Simulation summary

With GGA-PBEsol, we obtain for the (11-20) surface of Na2PdC2 (P-3m1) (8.9 Å film) an ionization energy of 3.75 eV.
Calculations on a sheet of Hf2ZrSSe5 (Cm) (2 layers) with r²SCAN+D3(BJ) yield an ionization energy of 5.96 eV.
Calculations on a nanosheet of LaBiO2I2 (#99) (2 monolayers) with PBE+D3(BJ) (remark: doubtful) yield an ionization energy of 6.40 eV.
With GGA-PBE, we obtain for the (11-20) surface of w-BN (P63mc) (7.6 Å film) an ionization energy of 6.51 eV.